Simulation summary

rev-vdW-DF2 gives TiNCl₂ on N/Ti-terminated TiN(100) a minimum adsorbate–surface Ti–N distance of 1.99 Å, a minimum Ti-Ti bond length between adsorbate and surface of 2.75 Å, a minimum adsorbate–surface Cl–Ti distance of 2.64 Å, a minimum adsorbate–surface N–Ti distance of 1.89 Å, a d_Ti–Cl of the adsorbed species of 2.35 Å and a d_Ti–N of the adsorbed species of 1.72 Å.